Computed values

NH₃ on Mo(321) with 7.2 preadsorbed Cl atoms per nm², supercell area of 1.11 nm² by optB88-vdW//rev-vdW-DF2 (remark: the same calculation in rev-vdW-DF2 missed its lab check on clean surfaces) -> energy of adsorption (negative = exothermic) -1.20 eV, shift in adsorption energy vs. the clean surface (positive if weaker) -0.01 eV
HI adsorbed on the (111) surface of Rh precovered with 2.5 Me-amd per nm², 1.57 nm² cell, Me-amd: N,N'-dimethylacetamidinate by optB88-vdW//rev-vdW-DF2 (remark: the same calculation in rev-vdW-DF2 missed its lab check on clean surfaces) -> energy of adsorption (negative = exothermic) -0.77 eV
MgCp2 adsorbed on chlorinated rutile TiO2(110), with 2.6 terminal Cl and 2.6 bridging Cl per nm², coverage 0.87 per nm², intact by r2SCAN+rVV10 (remark: not checked against measurements; depends on the slab's thickness) -> adsorption energy, defined as E(adsorbate/surface) − E(surface) − E(free adsorbate) -1.01 eV
CO adsorbate on the clean (110) surface of niobium, intact molecule, surface coverage 0.81 nm^-2 by r2SCAN+rVV10 in VASP (remark: this method missed its lab check) -> adsorption energy, defined as E(adsorbate/surface) − E(surface) − E(free adsorbate) -3.07 eV
Si₃H₈/Si-terminated TaSi₂(101̄2) with an Cl precoverage of 7.9 nm⁻², supercell area of 1.53 nm² by RPBE//rev-vdW-DF2 (remark: the same calculation in rev-vdW-DF2 missed its lab check on clean surfaces; the surface itself rearranges; the layer rearranges into a lower form than its reference; an adsorbed state may be short-lived; it may split as it lands; may include a further rebuilding of the surface) -> energy of adsorption (negative = exothermic) 0.23 eV
hexafluorobutadiene adsorbed on 4H-SiC(0001), with one H on each top Si atom, intact molecule, surface coverage 1.02 nm^-2 by RPBE-D3//r2SCAN+rVV10 (remark: not checked against measurements) -> adsorption energy, defined as E(adsorbate/surface) − E(surface) − E(free adsorbate) -0.24 eV
atomic I adsorbed on Co/Si-terminated CoSi(100) precovered with 5.1 I per nm², supercell area of 1.17 nm² by optB88-vdW//rev-vdW-DF2 (remark: the same calculation in rev-vdW-DF2 missed its lab check on clean surfaces; the layer rearranges into a higher form than its reference, and a lower one may exist; the search may have missed a lower arrangement of the layer) -> energy of adsorption (negative = exothermic) -1.34 eV, shift in adsorption energy vs. the clean surface (positive if weaker) 1.35 eV
atomic I adsorbed on Si-terminated tetragonal MoSi2(112) precovered with 5.6 I per nm², 1.24 nm² cell by optB88-vdW//rev-vdW-DF2 (remark: the same calculation in rev-vdW-DF2 missed its lab check on clean surfaces; the surface itself rearranges; the layer rearranges into a higher form than its reference, and a lower one may exist) -> energy of adsorption (negative = exothermic) -1.68 eV, shift in adsorption energy vs. the clean surface (positive if weaker) 1.05 eV
Ru(EtCp)2 adsorbed on hydroxylated hexagonal La2O3(0001), with 10.0 OH per nm², intact molecule, surface coverage 0.83 nm^-2 by rev-vdW-DF2//r2SCAN+rVV10 (remark: not checked against measurements; one of several forms of this termination; the surface is metastable, as it has a lower form) -> adsorption energy, defined as E(adsorbate/surface) − E(surface) − E(free adsorbate) -0.80 eV
SiH3N(CH3)2 adsorbed on Si-terminated C54-TiSi2(111) precovered with 1.7 C6H6 per nm², 1.82 nm² cell by optB88-vdW//rev-vdW-DF2 (remark: the same calculation in rev-vdW-DF2 missed its lab check on clean surfaces) -> energy of adsorption (negative = exothermic) -1.03 eV
HCl/Si-terminated Mo₃Si(110) with an Cl precoverage of 8.9 nm⁻², supercell area of 1.35 nm² by rev-vdW-DF2 (remark: this method missed its lab check on clean surfaces) -> energy of adsorption (negative = exothermic) -0.20 eV, shift in adsorption energy vs. the clean surface (positive if weaker) 0.09 eV
atomic N adsorbed on fluorinated MgO(111), with 13.1 bridging F per nm², coverage 1.09 per nm² by rev-vdW-DF2//r2SCAN+rVV10 (remark: not checked against measurements) -> adsorption energy, defined as E(adsorbate/surface) − E(surface) − E(free adsorbate) -0.06 eV, adsorption energy E_ads, with ½ E(N₂) as the adsorbate reference 5.10 eV
atom of chlorine bound to the silicon-terminated (101̄2) face of NbSi₂ already covered with 7.8 CH₃O units per square nanometer, supercell area of 1.53 nm² by rev-vdW-DF2 (remark: this method missed its lab check on clean surfaces; the surface itself rearranges; the layer rearranges into a higher form than its reference, and a lower one may exist) -> energy of adsorption (negative = exothermic) -2.96 eV, shift in adsorption energy vs. the clean surface (positive if weaker) 0.77 eV
Al(C2H5)3 adsorbed on Al-terminated γ-TiAl(110) precovered with 8.8 CH3 per nm², supercell area of 1.37 nm² by RPBE//rev-vdW-DF2 (remark: the same calculation in rev-vdW-DF2 missed its lab check on clean surfaces; the surface itself rearranges; the layer has a lower arrangement that the search missed; the search may have missed a lower arrangement of the layer; may include a further rebuilding of the surface; the layer is metastable) -> energy of adsorption (negative = exothermic) 0.92 eV
SiBr₄/m-ZrO₂(1̄11) (clean surface), intact molecule, surface coverage 0.75 nm^-2 by RPBE-D3//r2SCAN+rVV10 (remark: not checked against measurements; at best metastable, as a reacted form is lower in r2SCAN+rVV10) -> adsorption energy, defined as E(adsorbate/surface) − E(surface) − E(free adsorbate) -0.68 eV
Al(CH3)2Cl adsorbed on Al-terminated RuAl(100) precovered with 5.6 Cl per nm², 1.07 nm² cell by RPBE//rev-vdW-DF2 (remark: the same calculation in rev-vdW-DF2 missed its lab check on clean surfaces; the search may have missed a lower arrangement of the layer) -> energy of adsorption (negative = exothermic) -0.08 eV, shift in adsorption energy vs. the clean surface (positive if weaker) 0.81 eV
H₂ adsorbed on the N(CH₃)₂-precovered (3.3 nm⁻²), Al/Co-terminated CoAl(110) surface, supercell area of 0.91 nm² by rev-vdW-DF2 (remark: this method missed its lab check on clean surfaces) -> energy of adsorption (negative = exothermic) -0.09 eV
CH3 adsorbed on Ir(111) precovered with 1.9 hfac per nm², 1.61 nm² cell, hfac: hexafluoroacetylacetonate by rev-vdW-DF2 (remark: this method missed its lab check on clean surfaces) -> energy of adsorption (negative = exothermic) -2.07 eV
NH₂(ads) on bare β-phase Si₃N₄(101̄0), intact molecule, surface coverage 0.76 nm^-2 by rev-vdW-DF2//r2SCAN+rVV10 (remark: not checked against measurements; a bond of the surface opens) -> adsorption energy, defined as E(adsorbate/surface) − E(surface) − E(free adsorbate) -4.79 eV
RuCl2(CO)3 adsorbed on Ru(0001) precovered with 7.9 CO per nm², 1.02 nm² cell by rev-vdW-DF2 (remark: this method missed its lab check on clean surfaces) -> energy of adsorption (negative = exothermic) -2.67 eV
AlH3(N(CH3)3) adsorbed on Al/Ni-terminated NiAl(110) precovered with 0.6 iPr-amd per nm², 1.64 nm² cell, iPr-amd: N,N'-diisopropylacetamidinate by rev-vdW-DF2 (remark: this method missed its lab check on clean surfaces) -> energy of adsorption (negative = exothermic) -1.90 eV
SiH3(NMe2) adsorbed on α-cristobalite SiO2(101) with 4.9 Cl per nm², intact molecule, surface coverage 0.61 nm^-2 by HSE06-D3//r2SCAN+rVV10 (remark: not checked against measurements) -> adsorption energy, defined as E(adsorbate/surface) − E(surface) − E(free adsorbate) -0.44 eV
CH₃_ad on the IrAl(110) facet terminated by both Al and Ir and already bearing Cl adatoms at an areal density of 7.8 nm⁻², supercell area of 1.02 nm² by optB88-vdW//rev-vdW-DF2 (remark: the same calculation in rev-vdW-DF2 missed its lab check on clean surfaces; the layer rearranges into a higher form than its reference, and a lower one may exist) -> energy of adsorption (negative = exothermic) -1.17 eV, shift in adsorption energy vs. the clean surface (positive if weaker) 0.82 eV
hexafluoroacetylacetone (enol) adsorbed on fluorinated bixbyite In2O3(111), with 3.4 bridging F per nm², intact molecule, surface coverage 0.56 nm^-2 by rev-vdW-DF2//r2SCAN+rVV10 (remark: not checked against measurements; at best metastable, as a reacted form is lower in r2SCAN+rVV10; a bond of the surface opens) -> adsorption energy, defined as E(adsorbate/surface) − E(surface) − E(free adsorbate) -0.97 eV